Within G0W0@r2SCAN, before the exciton, BaCdS2 (space group Pnma) is found to have a computed QP gap Eg (G₀W₀, no e–h interaction) of 3.02 eV.
Within DFT (r2SCAN), CuMnFeO4 (space group Imma) is found to have an E_f of -1.55 eV/atom.
Within vdW-DF3-opt2, PdPtTe3 (space group R-3m) is found to have a theoretical density of 9.50 g/cm3, an energy above the lowest-energy combination of other phases of 8 meV atom⁻¹ and a total density of states (TDOS) at EF of 0.36 per eV per atom.
Within DFT (r2SCAN), MgVCo2 (space group Fm-3m) is found to have an E_f of 0.03 eV/atom.
Within DFT (r2SCAN), SnReF8 (space group P4/mmm) is found to have a theoretical density of 5.99 g/cm3, an energy above the lowest-energy combination of other phases of 33 meV atom⁻¹ and a cohesive energy Ec of 4.17 eV/atom.
Ca2Al2(B2O5)(BO3)2 (space group P-1) was studied in DD-r2SCANH, where its offset of the lowest direct gap above the band gap computed with DD-r²SCANH equals 0.07 eV.
Be3As2 (space group Ia-3) was studied in r2SCAN+rVV10, where its theoretical density equals 3.97 g/cm3, its energy above the lowest-energy combination of other phases equals 28 meV atom⁻¹ and its cohesive energy Ec equals 3.70 eV/atom.
YAlSi (space group P-62m) was studied in DFT (r2SCAN), where its total magnetic moment per atom equals 0.00 μ_B/atom.
Within DFT (PBE), Cs2LiNbS4 (space group Fddd) is found to have a total magnetic moment per atom of 0.00 μ_B/atom.
Sr7Mn7O19 (space group P2/m) was studied in r2SCAN+U, where its total magnetic moment per atom equals 0.00 μ_B/atom.
Mn4CrS5 (space group I-4) was studied in r2SCAN+rVV10, where its total magnetic moment per atom equals 0.00 μ_B/atom.
SrMgAu (space group Pnma) was studied in DFT (PBE), where its theoretical density equals 6.37 g/cm3, its cohesive energy Ec equals 2.67 eV/atom and its total density of states (TDOS) at EF equals 0.60 per eV per atom.
V2BS (space group P63/mmc) was studied in DFT (PBE), where its bulk modulus B equals 187 GPa.
Within r2SCAN+U, Li2Fe3OsO8 (space group Cc) is found to have a maximum altermagnetic splitting ΔE_max of 0.24 eV, a mean altermagnetic spin-splitting energy ⟨ΔE⟩ of 0.068 eV and an energy gain of the most stable altermagnetic configuration over the lowest non-altermagnetic one of 4.2 meV per magnetic atom.
Within DFT (r2SCAN), CeCoSiH (space group P4/nmm) is found to have a computed energy band gap of 0.00 eV.
Within DFT (r2SCAN), RhSn2 (space group Fm-3m) is found to have a shear modulus of 31 GPa and a Young's modulus of elasticity of 86 GPa.